Computed values

PdTiGe (P6̄m2), (112̄0) slab, film 4.3 angstroms in thickness by rMS-RPBEl (remark: doubtful: it includes the strain energy of another functional's geometry) → specific surface energy 1.61 J m⁻²
InGa2Al3P6 (C2), (100) surface, 5.9 Å film by N12-SX (remark: doubtful: it includes the strain energy of another functional's geometry) → specific surface energy 0.96 J m⁻²